| Formula | Space group | System | Method | Formation energy per atom [eV/atom] |
|---|---|---|---|---|
| indium gallium vanadium oxide (InGaV2O8) | P2, no. 3 | 1 + 1 superlattice | BEEF-vdW | -2.03 |
| Hf3Pt2Ni intermetallic | P21/m, no. 11 | - | r²SCAN+rVV10 | -0.95 |
| ZrSnS2Se2 | Cc | - | DFT (PBEsol) | -0.88 |
| V2FeRu | Pmma | 2 + 2 superlattice | PET-OMat-S (machine-learned potential) | -0.18 |